Calculated properties

* Cu2S(100) [P43212] grown on CeO2(110) [Fm-3m]: r²SCAN+rVV10 work of separation 0.818 J/m², shortest distance across 1.81 Å, interface dipole 2.21 eV
* Pm-3m ErMg(110) on I-42m Cu2ZnGeS4(110), fit 2: r²SCAN+rVV10 (remark: this method failed a lab check: work of separation) work of separation 2.73 J/m²